Calculated properties

r2SCAN gives a (11-20) slab of V₄InC₂Sb in P-6m2, #187 (film thickness 6.1 Å) a work function of 4.12 eV.

HSE06 gives a (100) slab of SrHfPt in P4/nmm, #129 (film thickness 7.0 Å) a work function of 2.99 eV.

r2SCAN+SOC predicts that a (10-11) slab of Au₃Cu in P6₃/mmc, #194 (film thickness 10.1 Å) has a work function of 4.82 eV.

MS0 predicts that a (110) slab of V₃Mo₂Ru in P4/mmm, #123 (film thickness 4.3 Å) has a work function of 4.50 eV.

r2SCAN predicts that a (10-10) slab of ScCuGe in P-62m, #189 (film thickness 16.7 Å) has a work function of 3.09 eV.

HSE06 gives a (001) slab of rock-salt ThN in Fm-3m, #225 (film thickness 15.4 Å) a work function of 2.19 eV. Measurements on ThN (Fm-3m) find a work function of 3.1 eV.

PBEsol predicts that a (100) slab of ScZrTiAl in P4/nmm, #129 (film thickness 6.2 Å) has a work function of 3.66 eV.

TM gives the neutral Hf_{Te} defect in a sheet of Hf₂SiAsTe₂ (54 atoms per supercell) (remark: doubtful) a work function of 4.09 eV.

r2SCAN predicts that a (110) slab of Rh₅Pt in P4/mmm, #123 (film thickness 5.7 Å) has a work function of 5.09 eV.

HSE06 predicts that a (11-20) slab of TaCrB₄ in P6/mmm, #191 (film thickness 7.6 Å) (remark: doubtful) has a work function of 5.23 eV.

rev-vdW-DF2 gives the (10-11) surface of Mg4Au2In in R-3m (11.9 Å film) a work function of 3.89 eV.

HSE06 gives a (11-20) slab of RhCo₂Al₄ in R-3m, #166 (film thickness 10.2 Å) a work function of 4.72 eV.

r2SCAN predicts that a (0001) slab of NiSn₃ in P6₃/m, #176 (film thickness 7.9 Å) has a work function of 4.18 eV.

PBEsol predicts that a (11-20) slab of CaLaPd₄Ge₂ in P-6m2, #187 (film thickness 4.3 Å) has a work function of 3.55 eV.

r2SCAN+rVV10 predicts that the (100) surface of FeCo5Ni2 in I4/mmm (5.2 Å film) has a work function of 4.59 eV.

HISS gives a (100) slab of Ru₄NiSi₅ in C2/m, #12 (film thickness 11.7 Å) a work function of 5.03 eV.